First-principles data

We ran r²SCAN on the LaIr$_2$In$_2$ (100) surface (I4/mmm) (t$_{film}$ = 4.3 Å) and found that its density of states within about 0.2 eV of the Fermi level is 0.488 states/eV per atom.

When the Pu$_2$Pd$_2$In (100) surface (P4/mbm) (t$_{film}$ = 7.4 Å) is calculated with PBEsol+SOC (remark: not the ground state), the density of states within about 0.2 eV of the Fermi level is 3.051 states/eV per atom, the largest spin moment on one atom is 5.060 μB and the largest orbital moment on one atom, in size is 2.726 μB.

We ran GGA-PBEsol on the HfRh$_3$Ge$_2$ (10$\bar{1}$0) surface (P6$_3$/mmc) (t$_{film}$ = 7.3 Å) and found that its density of states within about 0.2 eV of the Fermi level is 0.609 states/eV per atom.

We ran r²SCAN on the Zr$_4$Cu$_3$ (100) surface (I4/mmm) (t$_{film}$ = 8.0 Å) and found that its density of states within about 0.2 eV of the Fermi level is 0.908 states/eV per atom.

We ran r²SCAN+D3(BJ)+SOC on the Rh$_2$Au$_3$Zn$_4$ (10$\bar{1}$0) surface (P$\bar{3}$m1) (t$_{film}$ = 11.1 Å) and found that its density of states within about 0.2 eV of the Fermi level is 0.372 states/eV per atom.

When the (0001) surface of Al (R-3m) (14.0 Å film) is calculated with r²SCAN (remark: doubtful), the density of states within about 0.2 eV of the Fermi level is 0.394 states/eV per atom.

When a (110)-oriented slab of CrRh$_4$ (~13 Å slab cut parallel to {210} of the cubic parent structure, with Cu occupying the outermost Rh sites) is calculated with GGA-PBEsol, the density of states within about 0.2 eV of the Fermi level is 1.153 states/eV per atom, the spin polarisation near the Fermi level is 20.26 % and the largest spin moment on one atom is 2.149 μB.

When CaLa$_2$P (R$\bar{3}$m) is calculated with vdW-DF-C09, the density of states within about 0.2 eV of the Fermi level is 1.289 states/eV per atom and the mean Fermi velocity is 2.090 10⁵ m/s.